Computed values

tetragonal Mn3Ge in I4/mmm; r²SCAN; largest atomic moment 3.60 μB; magnetisation 0.27 T; size of the spin polarisation at Fermi level 57 %; lead of parallel spins over the best other order -153 meV per magnetic atom; vs experimental value: ordered moment = 1.9 μB (D0_22, for Mn, 298 K, composition Mn3.4Ge, site II), saturation magnetisation = 0.09 T (D0_22, 298 K)